{"formula": "Cl diffusion along the Σ11 (113)[1-10] symmetric tilt grain boundary in fcc Rh", "xc": "RPBE", "remark": "the same calculation in r2SCAN missed its lab check", "energy barrier for migration along [1-10] of the pair formed by Cl on a Rh site and a Rh vacancy [eV]": 1.55, "energy barrier for migration along [33-2] of the pair formed by Cl on a Rh site and a Rh vacancy [eV]": 2.06, "migration activation energy Em of interstitial(cy) Cl parallel to [1-10] [eV]": 0.86, "migration activation energy Em of interstitial(cy) Cl parallel to [33-2] [eV]": 1.28}